compound  case  functional  remark  result
isolated slab with 6 metal-atom layers built from bulk P42/nmc HfO2 in the (101) orientation  indexed on a 3.6 × 3.6 × 5.2 Å cell, 1×2 cell, bare, doped with 2 La for Hf and 1 O vacancy per 89 Å² cell, dopants in the middle layers  LDA on r2SCAN+rVV10 geometries  not checked against measurements; the doped film is only metastable  La dopant formation energy with hexagonal La2O3 as source and monoclinic HfO2 as sink 0.099 eV per La; magnitude of the dopant-induced change in the vacuum potential step across the slab 0.10 eV
substrate-free ZrO2 film with a thickness of 6 cation layers, cut parallel to the (100) plane of the polar Pca21 crystal  polar axis c, 1×2 cell, bare, doped with 1 La for Zr and 1 interstitial H per 51 Å² cell, dopants in the middle layers  PBEsol on r2SCAN+rVV10 geometries  not checked against measurements  dopant formation energy with H2O and hexagonal La2O3 as sources and monoclinic ZrO2 as sink 0.428 eV per La; magnitude of the dopant-induced change in the vacuum potential step across the slab 0.14 eV
substrate-free Hf0.5Zr0.5O2 film with a thickness of 6 cation layers, cut parallel to the (100) plane of the polar Pca21 crystal  polar axis c, Hf and Zr in alternate planes, 1×2 cell, bare, doped with 1 La for Hf and 1 interstitial H per 51 Å² cell, dopants in the middle layers  PBEsol on r2SCAN+rVV10 geometries  not checked against measurements  dopant formation energy with H2O and hexagonal La2O3 as sources and monoclinic HfO2 as sink 0.473 eV per La